Task: estimate the harmonic transition-state theory on RPBE//rev-vdW-DF2 result for the reaction CH3C* → CH3* + C* on Si/Ti-terminated Ti5Si3(0001) (remark: the program warned about an electronic state; an adsorbed atom has sunk below the surface; the barrier may be far too high, as the top wasn't joined to the reactant; no saddle, as the path falls straight to the products).
Answer: common logarithm of the rate constant of the back reaction in s⁻¹ per site, at 300 °C and unit coverages -22.3

Q: What does harmonic transition-state theory on RPBE//rev-vdW-DF2 give for the reaction chain-C6* → CCCCC* + C* on Al/Co-terminated CoAl(110) (chain-C6: a chain of bare carbon atoms)?
A: The common logarithm of the rate constant of the back reaction in s⁻¹ per site, at 300 °C and unit coverages is 1.3.

Q: What does harmonic transition-state theory on rev-vdW-DF2 give for Ru(chd)(CO)2(ads) → Ru(CO)2(ads) + chd(ads) on Ru(0001) (chd: 1,3-cyclohexadiene) (remark: this method missed its lab check on barriers; a ligand is bound by another atom than usual; DFT didn't follow the whole path; the saddle is mainly another motion than the bond's breaking)?
A: The common logarithm of the rate constant of the back reaction in s⁻¹ per site, at 300 °C and unit coverages is 0.7.

Q: What does harmonic transition-state theory on rev-vdW-DF2 give for the reaction Rh(EtCp)(cod)* + O* → Rh(cyclo[CH2CH2CHCHCH2CHCHCH])(EtCp)* + OH* on Rh(111) (cod: 1,5-cyclooctadiene) (remark: this method missed its lab check on barriers; an adsorbate's ring lies on the surface, and has nearly left its metal)?
A: The common logarithm of the rate constant of the back reaction in s⁻¹ per site, at 300 °C and unit coverages is -10.5.

Task: estimate the harmonic transition-state theory on rev-vdW-DF2 result for SiH2Cl2* scission to SiHCl2* + H* on Si-terminated IrSi (011) (axis convention b < a < c) precovered by 5.1 F nm⁻² (1.57 nm² of surface per periodic cell) (remark: this method missed its lab check on clean surfaces' barriers).
Answer: common logarithm of the rate constant of the back reaction in s⁻¹ per site, at 300 °C and unit coverages 0.7

Task: estimate the harmonic transition-state theory on optB88-vdW//rev-vdW-DF2 result for the surface reaction MoOCl4_ads → MoCl4_ads + O_ads on Mo(110) with 10.7 × 10¹⁴ cm⁻² of preadsorbed CO (1.12 nm² of surface per periodic cell) (remark: the same calculation in rev-vdW-DF2 missed its lab check on clean surfaces' barriers; it may split as it lands; a ligand has nearly left the adsorbed molecule; the layer rearranges into a higher form than its reference, and a lower one may exist; only an estimate, as no saddle converged).
Answer: common logarithm of the rate constant of the back reaction in s⁻¹ per site, at 300 °C and unit coverages -1.8

Task: estimate the harmonic transition-state theory on RPBE//rev-vdW-DF2 result for the reaction IrO(MeCp)* → Ir(MeCp)* + O* on Ir(100).
Answer: common logarithm of the rate constant of the back reaction in s⁻¹ per site, at 300 °C and unit coverages -3.0

Task: estimate the harmonic transition-state theory on rev-vdW-DF2 result for dissociation of adsorbed Si3H8 into adsorbed SiH3SiH2 and SiH3 on the Si-terminated (112) surface of tetragonal WSi2 carrying 14.5 Si adatoms per nm² (1.24 nm² of surface per periodic cell) (remark: this method missed its lab check on clean surfaces' barriers; an adsorbed state may be short-lived; the surface itself rearranges; the layer rearranges into a lower form than its reference; the search may have missed a lower arrangement of the layer).
Answer: common logarithm of the rate constant of the back reaction in s⁻¹ per site, at 300 °C and unit coverages -8.8

Q: What does harmonic transition-state theory on rev-vdW-DF2 give for the decomposition of surface-bound SiH2F2 to surface-bound SiH2F and fluorine adatom on Pt(111) (remark: this method missed its lab check on barriers; it probably has a faster way to split; only an estimate, as no saddle converged; a reactant or product has no intact minimum)?
A: The common logarithm of the rate constant of the back reaction in s⁻¹ per site, at 300 °C and unit coverages is 13.1.

Q: What does harmonic transition-state theory on RPBE//rev-vdW-DF2 give for the dissociation step *SiF3N(CH3)2 → *N(CH3)2 + *SiF3 on the (110) facet of CoSi2 terminated by both Co and Si (remark: a lower path, on which other bonds change too, may exist)?
A: The common logarithm of the rate constant of the back reaction in s⁻¹ per site, at 300 °C and unit coverages is -1.5 and the log10 of the reaction probability per gas-surface collision at 300 °C is -17.8.

Q: What does harmonic transition-state theory on optB88-vdW//rev-vdW-DF2 give for the reaction AlH(CH3)2* → AlH(CH3)* + CH3* on the Al/Sc termination of Al3Sc(111) precovered by I at 5.2 per nm² (1.16 nm² of surface per periodic cell) (remark: the same calculation in rev-vdW-DF2 missed its lab check on clean surfaces' barriers; only an estimate, as no saddle converged)?
A: The common logarithm of the rate constant of the back reaction in s⁻¹ per site, at 300 °C and unit coverages is 4.2 and the log₁₀ of the reaction probability per gas-surface collision at 300 °C, without blocking by the layer is -4.0.

Q: What does harmonic transition-state theory on RPBE//rev-vdW-DF2 give for the reaction Ni(CH2CHCH2)(Cp)* + O* → Ni(CH2CHCH2)* + cyclo[CH(O)CHCHCHCH]* on Ni(111) (remark: the path may rise further; only an estimate, as no saddle converged)?
A: The common logarithm of the rate constant of the back reaction in s⁻¹ per site, at 300 °C and unit coverages is 7.4.

Q: What does harmonic transition-state theory on rev-vdW-DF2 give for the reaction AlH(CH3)2* → AlH(CH3)* + CH3* on Al/Ni-terminated NiAl(110) precovered with 2.4 dmap per nm² (1.64 nm² cell, dmap: 1-dimethylamino-2-propoxide) (remark: this method missed its lab check on clean surfaces' barriers; the layer rearranges into a lower form than its reference; the layer has a lower arrangement that the search missed)?
A: The common logarithm of the rate constant of the back reaction in s⁻¹ per site, at 300 °C and unit coverages is 4.1.

Q: What does harmonic transition-state theory on RPBE//rev-vdW-DF2 give for Al(C2H5)2I(ads) → Al(C2H5)I(ads) + C2H5(ads) on Al/Cu-terminated θ CuAl2(101) (remark: the barrier may be far too high, as the path may not begin at the reactant's lowest pose; no saddle was found on the path)?
A: The common logarithm of the rate constant of the back reaction in s⁻¹ per site, at 300 °C and unit coverages is 8.9 and the log10 of the reaction probability per gas-surface collision at 300 °C is -3.6.

Task: estimate the harmonic transition-state theory on RPBE//rev-vdW-DF2 result for the splitting of surface-bound SiCl3F into surface-bound SiCl3 and one fluorine adatom on the nickel/silicon-terminated (010) face of NiSi (b the shortest axis, c the longest) (remark: only an estimate, as no saddle converged).
Answer: common logarithm of the rate constant of the back reaction in s⁻¹ per site, at 300 °C and unit coverages 0.2 and log10 of the reaction probability per gas-surface collision at 300 °C -13.0

Task: estimate the harmonic transition-state theory on RPBE//rev-vdW-DF2 result for the reaction CH3NCH2* → CH3NCH* + H* on Al/Ru-terminated RuAl(110).
Answer: common logarithm of the rate constant of the back reaction in s⁻¹ per site, at 300 °C and unit coverages 7.3 and log10 of the reaction probability per gas-surface collision at 300 °C 0.0

Task: estimate the harmonic transition-state theory on optB88-vdW//rev-vdW-DF2 result for the reaction Mo((CH3)3CNH2)((CH3)3CN)(NH)* → Mo((CH3)3CN)(NH)* + (CH3)3CNH2* on Mo/N-terminated β-Mo2N(001) (remark: the same calculation in rev-vdW-DF2 missed its lab check on barriers; the program warned about an electronic state).
Answer: common logarithm of the rate constant of the back reaction in s⁻¹ per site, at 300 °C and unit coverages 4.5

Q: What does harmonic transition-state theory on RPBE//rev-vdW-DF2 give for the SiH2I2* → SiH2I* + I* step on Co/Si-terminated CoSi(100) carrying 2.6 preadsorbed acetylacetonate (acac) ligands per nm² (1.56 nm² cell, acac: acetylacetonate) (remark: the layer rearranges into a higher form than its reference, and a lower one may exist)?
A: The common logarithm of the rate constant of the back reaction in s⁻¹ per site, at 300 °C and unit coverages is 6.2.

Task: estimate the harmonic transition-state theory on rev-vdW-DF2 result for the reaction Al(CH3CH(CH2)CH3)I2* → Al(CH3CH(CH2)CH3)I* + I* on Al-terminated D023-ZrAl3(110) (remark: this method missed its lab check on barriers; no saddle was found on the path; a reactant or product has no intact minimum).
Answer: common logarithm of the rate constant of the back reaction in s⁻¹ per site, at 300 °C and unit coverages 10.4

Q: What does harmonic transition-state theory on r2SCAN+rVV10//rev-vdW-DF2 give for the surface reaction SiHI3(a) → SiI3(a) + H(a) on the Si termination of hexagonal MoSi2(10-11) (remark: the same calculation in rev-vdW-DF2 missed its lab check on barriers; the surface itself rearranges; an adsorbate has partly split; the saddle is mainly another motion than the bond's breaking; further bonds break past the saddle)?
A: The common logarithm of the rate constant of the back reaction in s⁻¹ per site, at 300 °C and unit coverages is -1.2.

Task: estimate the harmonic transition-state theory on optB88-vdW//rev-vdW-DF2 result for the reaction SiH3CH3* → CH3* + SiH3* on Si-terminated TaSi2(10-12) precovered with 7.9 CH3 per nm² (1.53 nm² of surface per periodic cell) (remark: the same calculation in rev-vdW-DF2 missed its lab check on clean surfaces' barriers; the surface itself rearranges; the layer rearranges into a higher form than its reference, and a lower one may exist; the layer has a lower arrangement that the search missed; the barrier may be too high, as the path starts above the reactants' lowest state; counts from the reactant's rearranged layer; the top may be too high, as its layer is in a higher form than the reactant's; further bonds break past the saddle).
Answer: common logarithm of the rate constant of the back reaction in s⁻¹ per site, at 300 °C and unit coverages -3.3

Task: estimate the harmonic transition-state theory on r2SCAN+rVV10//rev-vdW-DF2 result for the reaction H2* + Cl* → HCl* + H* on Ru/Si-terminated CsCl-type RuSi(110) precovered with 8.2 Cl per nm² (0.97 nm² of surface per periodic cell) (remark: the same calculation in rev-vdW-DF2 missed its lab check on clean surfaces' barriers; the surface itself rearranges; the layer rearranges into a lower form than its reference; the layer has a lower arrangement that the search missed; the layer rearranges into a higher form than its reference, and a lower one may exist; the search may have missed a lower arrangement of the layer).
Answer: common logarithm of the rate constant of the back reaction in s⁻¹ per site, at 300 °C and unit coverages 1.8

Task: estimate the harmonic transition-state theory on RPBE//rev-vdW-DF2 result for SiH3CH3* → CH3* + SiH3* on I-precovered, Si-terminated Mo3Si(110) (5.9 I/nm²) (1.35 nm² of surface per periodic cell) (remark: an adsorbed state may be short-lived; the layer rearranges into a higher form than its reference, and a lower one may exist).
Answer: common logarithm of the rate constant of the back reaction in s⁻¹ per site, at 300 °C and unit coverages 10.5

Q: What does harmonic transition-state theory on RPBE//rev-vdW-DF2 give for the reaction Hf(N(CH3)2)3(Cp)* → Hf(CH3NCH2)(N(CH3)2)2(Cp)* + H* on Hf/N-terminated HfN(100)?
A: The common logarithm of the rate constant of the back reaction in s⁻¹ per site, at 300 °C and unit coverages is -8.7 and the log10 of the reaction probability per gas-surface collision at 300 °C is -27.0.

Q: What does harmonic transition-state theory on optB88-vdW//rev-vdW-DF2 give for the decomposition of surface-bound CH3CHCH2 to surface-bound CH2CHCH2 and H on Si-terminated PtSi(011) (b < a < c) bearing an Si precoverage of 15.8 per nm² (1.58 nm² of surface per periodic cell) (remark: the same calculation in rev-vdW-DF2 missed its lab check on clean surfaces' barriers; the surface itself rearranges; the layer rearranges into a lower form than its reference; an adsorbed state may be short-lived; the barrier may be too high, as the path starts above the reactants' lowest state; the search may have missed a lower arrangement of the layer)?
A: The common logarithm of the rate constant of the back reaction in s⁻¹ per site, at 300 °C and unit coverages is -1.4.

Q: What does harmonic transition-state theory on RPBE//rev-vdW-DF2 give for the reaction TaH(NH2)Cp2* → TaHCp2(NH)* + H* on N-terminated ε-TaN(10-11)?
A: The common logarithm of the rate constant of the back reaction in s⁻¹ per site, at 300 °C and unit coverages is -0.1.

Q: What does harmonic transition-state theory on optB88-vdW//rev-vdW-DF2 give for the reaction SiH3CH3* → CH3* + SiH3* on Si-terminated MnP-type RhSi(011) (axes b < a < c) precovered with 20.2 Rh per nm² (1.58 nm² cell) (remark: the same calculation in rev-vdW-DF2 missed its lab check on clean surfaces' barriers; the path may rise further; only an estimate, as no saddle converged; further bonds break past the saddle)?
A: The common logarithm of the rate constant of the back reaction in s⁻¹ per site, at 300 °C and unit coverages is -0.5 and the log10 of the reaction probability per gas-surface collision at 300 °C is 0.0.

Task: estimate the harmonic transition-state theory on r2SCAN+rVV10//rev-vdW-DF2 result for the dissociation of adsorbed AlH(CH3)2 into adsorbed AlH(CH3) and CH3 on the Al/Rh-terminated RhAl(110) surface bearing 3.0 PF3 per nm² (1.01 nm² of surface per periodic cell) (remark: the same calculation in rev-vdW-DF2 missed its lab check on clean surfaces' barriers; a bond is so stretched that an adsorbate may be little more than its pieces; the layer rearranges into a higher form than its reference, and a lower one may exist).
Answer: common logarithm of the rate constant of the back reaction in s⁻¹ per site, at 300 °C and unit coverages 5.9

Q: What does harmonic transition-state theory on RPBE//rev-vdW-DF2 give for the reaction cyclo[CH2CH2CH2CH2CH2]* → cyclo[CH2CH2CH2CH2CH]* + H* on Sc/Si-terminated ScSi(010) (axes c < a < b)?
A: The common logarithm of the rate constant of the back reaction in s⁻¹ per site, at 300 °C and unit coverages is 3.6 and the log10 of the reaction probability per gas-surface collision at 300 °C is -15.3.